CaAg2 (Imma)
functional: r2SCAN
ħω_p,a: 5.9 eV
ħω_p,b: 4.8 eV
Drude plasma energy ħω_p in the c direction: 5.1 eV

YNiIn2 (Cmcm)
functional: r2SCAN
ħω_p,a: 4.4 eV
ħω_p,b: 3.5 eV
Drude plasma energy ħω_p in the c direction: 3.1 eV

Y5Ge4 (Cmce)
functional: r2SCAN
Drude plasma energy: 2.2 eV
v_F,rms: 0.34 ×10⁶ m/s
ω_log: 12 meV
Allen–Dynes root-mean-square phonon frequency ω_2: 14 meV
λ⟨ω²⟩: 110 meV²
phonon energy at which the cumulative electron-phonon coupling λ(ω) reaches half its total: 14 meV

Y3As2S (Immm)
functional: r2SCAN
ħω_p,a: 4.2 eV
ħω_p,b: 4.4 eV
Drude plasma energy ħω_p in the c direction: 4.3 eV